First-principles data

cubic calcium hexafluorozirconate(110), film thickness 12.0 Å by PBEsol -> surface energy 0.52 J/m2
monoclinic InCu3Au4Sn4(100) in C2/m, #12, film thickness 19.9 Å by r²SCAN -> surface energy 0.62 J/m2
monoclinic Bi3Te2Se2(110) in C2/m, #12, film thickness 12.5 Å by PBEsol -> surface energy 0.34 J/m2
tetragonal KNa2VO4(100) in I-42m, #121, film thickness 14.3 Å by PBEsol -> surface energy 0.49 J/m2
monoclinic V5Pd(110) in C2/m, #12, film thickness 11.4 Å by PBEsol -> surface energy 2.75 J/m2
tetragonal MgLaPd2Zn(100) in I-4m2, #119, film thickness 4.0 Å by SOGGA (remark: doubtful: it includes the strain energy of another functional's geometry) -> surface energy 1.18 J/m2
tetragonal AgCuTeO(100) in P4/nmm, #129, film thickness 11.3 Å by r²SCAN -> surface energy 0.12 J/m2
orthorhombic TiCu2(100) in Cmcm, #63, film thickness 11.8 Å by PBEsol -> surface energy 2.39 J/m2